Simulation summary

| Formula | Space group | Case | Functional | Remark | Result |
|---|---|---|---|---|---|
| gaseous AlMe2(OiPr) | - | name: isopropoxodimethylaluminium (DMAI) | ωB97M-V//ωB97X-D3(BJ) | not checked against measurements; the ion is at best metastable | adiabatic electron affinity -0.18 eV; anion vertical detachment energy 0.61 eV |
| a free-standing (110) film of 6 cation layers cut from tetragonal (P42/nmc) ZrO2 | - | indexed on a 3.6 × 3.6 × 5.2 Å cell, with 2 H2O taken up on each face per 26 Å² cell | one-shot HSE06 on r2SCAN+rVV10 orbitals and geometries | not checked against measurements; sensitive to the arrangement of H; the k-mesh can miss a band edge | ionisation energy (mean of both faces) 6.75 eV; electron affinity (mean of both faces) 0.84 eV; calculated band gap (counting any surface states) 5.90 eV |
| silicon (amorphous, hydrogenated, 10 at.% H, cell formula H12Si108) | - | reaction Si-H + HF → Si-F + H2 of one molecule with one Si-H bond, cleaving one typical 1.5 Å bond, attacked Si center with r_Si–H = 1.50 Å and r_Si–Si = 2.35/2.36/2.36 Å, leaving H coordinated by 1 Si | r2SCAN on r2SCAN+rVV10 geometries | barely checked against measurements; a learned potential made the glass; some cells of the glass have a lower form; probably about 0.2 eV too low, to judge by coupled cluster on molecules | transition-state energy (relative to the free gas and the empty glass) 1.49 eV |
| acid hydrolysis of the B-O bond in B(OH)2-OSi(OH)3 (a borosilicate glass cluster model) with H3O⁺ in aqueous solution | - | 1 further explicit water, etchant at 1 mol/L, associative path | PBE0-D3(BJ)/SMD//B3LYP-D4 | this method missed its lab check; with so few waters the separated reactants lie too high, so the etchant seems too reactive | Gibbs energy of the reactant complex relative to the separated reactants (25 °C) 13.4 kJ/mol; Gibbs energy of the first transition state relative to the separated reactants (B-O forms, 25 °C) 56.3 kJ/mol; Gibbs energy of the first intermediate relative to the separated reactants (adduct, 25 °C) 46.9 kJ/mol; Gibbs energy of the second intermediate relative to the separated reactants (adduct, 25 °C) 72.6 kJ/mol; Gibbs energy of the third transition state relative to the separated reactants (B-O breaks and H transfer, 25 °C) 72.7 kJ/mol; Gibbs energy of the product complex relative to the separated reactants (25 °C) 28.0 kJ/mol |
| polar orthorhombic HfO2 (space group Pca2_1) with 6.25% of the cations replaced by Al and 6.25% by Nb | - | zero external stress, random alloy modelled by one Hf28Al2Nb2O64 SQS | r²SCAN | not checked against measurements | Hill bulk modulus 191 GPa; Hill shear modulus 105 GPa |
| m-HfO2 | - | Co incorporated on the Hf sublattice, spin-3/2 center with charge -2 and roughly C1 symmetry | r2SCAN on HSE06 geometries | - | net spin on all the Co atoms 2.71 electrons; net spin on all the Hf atoms 0.02 electrons; net spin on all the O atoms 0.28 electrons |
| InGaZnO4 (indium gallium zinc oxide) | P2/m, no. 10 | Pt incorporated on the Ga sublattice, Ga and Zn ordered in rows, charge +2, spin 1/2, about C1 symmetry, nucleus: O with 1 Pt at 1.85 Å and 2 Zn at 2.10 to 2.13 Å, 1.85 Å from the atom with the most spin | r2SCAN on HSE06 geometries | in a test radical the isotropic part was over 25% off the all-electron value | isotropic ¹⁷O hyperfine coupling a -27.3 MHz; axial ¹⁷O hyperfine coupling b (A∥ = a + 2b) -32.7 MHz |
| wurtzite-structure AlN containing 12.5 at.% zinc and 4.17 at.% tungsten relative to total cations | - | zero external stress, random alloy modelled by one Al40Zn6W2N48 SQS | r2SCAN+rVV10 | - | mean Born effective charge of Al (perpendicular to c) 2.61 e; mean Born effective charge of Al (along c) 2.76 e; mean Born effective charge of Zn (perpendicular to c) 1.81 e; mean Born effective charge of Zn (along c) 1.97 e; mean Born effective charge of W (perpendicular to c) 3.38 e; mean Born effective charge of W (along c) 4.43 e |
| H-terminated Si(001)-(2×1) except at the reaction site | - | reaction SiHCl3(g) → SiHCl2* + Cl* (dissociative adsorption; SiHCl2 goes to the P atom and Cl to the Si atom) at the two atoms of one dimer (bare Si and bare P), surface cell area 2.36 nm² | rev-vdW-DF2//r2SCAN+rVV10 | r2SCAN+rVV10 missed its lab check on barriers; the saddle covers only part of the step | activation barrier (from the adsorbed state) 0.54 eV; transition-state energy (relative to the separated reactants) 0.17 eV; reverse barrier 0.90 eV; overall barrier (largest rise from any state to a later one) 0.54 eV |
| zincite (ZnO) | - | vacancy on the O sublattice, net magnetization 1 μB (q = +1), 0 μB (q = 0) | DD-r2SCAN | one charge is never the lowest (negative U) | transition level above valence band (+1/0) 1.93 eV; transition level below conduction band (+1/0) 1.42 eV |
| Si(001)-(2×1) surface terminated with hydrogen except at the reaction site | - | band of the Ge-Si stretch of SiH3 bonded to Ge (mixed with the motion of the slab's own bonds; one mode per cell) at the reacting site after the step SiH3Cl(g) → SiH3* + Cl* (at neighbouring atoms of two dimers in one row (bare Ge and bare Ge)), 2.4 nm² supercell | r2SCAN+rVV10 | not checked against measurements; this method's intensities are noisy on Si and Ge, and weak ones by twofold or more; the product may have lower forms | infrared intensity (per cell, field normal to the surface) 0.0 km/mol |
| polar orthorhombic Hf0.5Zr0.5O2(111) thin film (space group Pca2_1) with iridium (111) top and bottom electrodes shorted together | - | 6-cation-plane slab with ordered cations, fcc Ir epitaxially strained to the slab, atomically abrupt contacts, no domain walls, zero of polarization at cubic fluorite | PBEsol with a finer k-mesh on r2SCAN+rVV10 geometries | the same calculation in r2SCAN+rVV10 missed its lab check; includes any change in the interface's bonding | change in the electron barrier on polarization switching (pointing away from the electrode minus toward it) -0.13 eV |
| the reaction Ti(CH3CH(CH3)O)2* → Ti(CH3CH(CH3)O)* + CH3CH(CH3)O* on Al-terminated γ-TiAl(110) | - | - | harmonic transition-state theory on RPBE//rev-vdW-DF2 | may include the slab's own magnetism | log10 of the forward rate constant in s⁻¹ (200 °C) 0.8; log10 of the forward rate constant in s⁻¹ (300 °C) 3.0; log10 of the forward rate constant in s⁻¹ (400 °C) 4.5; log10 of the backward rate constant in s⁻¹ (300 °C, per site at unit coverages) 9.8 |
| OSG (SiCOH) with one methyl group per Si atom (modeled as Si22C22O33H66) | - | reaction Si-O + NH3 → Si-NH2 + H-O of one molecule with one Si-O bond, at one 1.63 Å bond picked as typical, with the attacked Si bonded to 3 O and 1 C, and the leaving O to 2 Si at an angle of 133° to the bond, before the molecule comes | r2SCAN+rVV10 | the glass is a bond-switching model | Bader charge of the attacked Si 3.15 e; Bader charge of the leaving O -1.64 e |
| gas-phase abstraction pathway from SiCl(CH3)3 + H to SiCl(CH2)(CH3)2 + H2 | - | - | ωB97M-V//ωB97X-D3(BJ) | - | reaction enthalpy at 298 K -4.8 kJ/mol; Gibbs energy of reaction at 100 °C and 1 bar -17.4 kJ/mol; Gibbs energy of reaction at 200 °C and 1 bar -20.8 kJ/mol; Gibbs energy of reaction at 300 °C and 1 bar -24.2 kJ/mol; Gibbs energy of reaction at 400 °C and 1 bar -27.7 kJ/mol |
| O(2×2)/Ru(0001) surface with hcp-site O at 1/4 ML coverage | - | F atom (in a molecule with no bond to the surface; bonded to Cl; F-Cl 1.70 Å) of intact adsorbed ClF3, surface coverage 0.99 nm⁻² | r2SCAN+rVV10 | partly dissociated, with a bond stretched by over 18%; at best metastable, as a reacted form is lower | height above the adsorbate-free surface's top heavy atom 3.4 Å |